Calculated properties

CsGaSbH (P3m1, #156) was studied in LDA, where its formation energy from the elements equals -0.4 eV per atom.